DFT-PBEsol gives barium molybdenum oxide (Ba3Mo2O9) [R-3m] a lowest optical phonon frequency at Γ (imaginary shown as negative) of -146.8 cm^-1, an average ε_∞ of 5.486, a directionally averaged long-wavelength refractive index of 2.342 and a n_e − n_o of -0.170.
DFT-PBEsol gives vanadium gallium sulfide (V2GaS4) [Fd-3m] (remark: not the ground state) a lowest optical phonon frequency at Γ (imaginary shown as negative) of -89.66 cm^-1.
DFT-PBEsol gives Cr2Ir2Co2GaSi [P-4m2] a lowest optical phonon frequency at Γ (imaginary shown as negative) of 90.85 cm^-1.
PET-OMAD-S (machine-learned potential) gives strontium platinum aluminum germanide (SrPt2AlGe) [P4/nmm] a lowest optical phonon frequency at Γ (imaginary shown as negative) of 54.09 cm^-1.